Simulation summary

hexagonal B8Mn6Nb7 (space group P6/m)
functional: DFT-PBE
lattice constant a: 9.206 Å
cell length c: 3.148 Å

ordered WS0.5Se1.5, 2D sheet, uniaxial strain εyy = +3%, y in-plane and ⊥ shortest lattice vector
functional: DFT-r2SCAN
lattice constant a: 3.263 Å
b lattice parameter: 5.851 Å
mean nearest-neighbor separation: 2.478 Å
thickness t measured between outermost atomic centres: 3.351 Å
shortest S nearest-neighbour distance: 2.416 Å
longest S bond length in the first coordination shell: 2.432 Å